Simulation summary

| Compound | System | Functional | Remark | Cation–anion polar displacement along the film normal in cation plane 7 [angstrom] | Cation–anion polar displacement along the film normal in cation plane 8 [angstrom] |
|---|---|---|---|---|---|
| short-circuited TiN(111)/Al0.67Sc0.33N(0001)/TiN(111) capacitor with a wurtzite film and Ti-terminated electrodes | 8 cation planes thick, ordered alloy with zigzag chains of the rarer cation, rock-salt TiN strained to fit the film, abrupt single-domain model, polarized from bottom to top, with one added H atom in the layer of cation plane 5 from the bottom, one per 55 Å², neutral cell, planes counted from the interface that the polarization points away from | r²SCAN+rVV10 | not checked against measurements; the electrode is strained by up to 5.6% | 0.58 | 0.61 |